Computed values

DFT (r2SCAN) run on Sc₃Ag₉Zn₂ intermetallic (Immm, no. 71) finished: L* (CIELAB colour) = 80, CIELAB a* = 4, colour coordinate b* = 8, chroma (C*_ab) = 9
hybrid DFT (HSE06) run on Li₂EuSiSe₄ (I-42m, no. 121) finished: computed energy band gap = 2.5 eV
DFT (r2SCAN) run on rubidium thallium chromium oxide Rb₃TlCr₂O₈ (P-3m1, no. 164) finished: Cr 3d orbital occupancy per atom = 3.9, mean energy of the filled chromium 3d states measured from the valence band edge = -3.71 eV, O 2p orbital occupancy per atom = 4.8, mean energy of the filled oxygen 2p states measured from the valence band edge = -2.14 eV
r²SCAN + SOC run on Sr₃(SeO₃)₂Cl₂ (C2, no. 5) finished: SOC-induced valence-band spin splitting = 0.00 meV, spin-splitting energy ΔE (CB) = 4 meV
DFT (r2SCAN) run on LaMg2Zn (Cmcm) finished: ⟨q_Bader⟩(La) = 1.06 e, ⟨q_Bader⟩(Mg) = 0.84 e, ⟨q_Bader⟩(Zn) = -2.75 e
r²SCAN+U run on V₂(PO₄)₃ (P2₁/c, no. 14) finished: relative change in magnetic moment per unit volumetric strain, (dM/M)/(dV/V) = 0.46, inverse volume compressibility = 61.0 GPa
r²SCAN+rVV10 run on La₇As₅Te (Cmcm, no. 63) finished: volume magnetization μ_0M = 0.025 T, spin polarization P at the Fermi energy = 2 %
DFT (r2SCAN) run on Mg₃Pd₂Ga intermetallic (Fd-3m, no. 227) finished: ⟨q_Bader⟩(Mg) = 1.46 e, ⟨q_Bader⟩(Pd) = -2.21 e, ⟨q_Bader⟩(Ga) = 0.04 e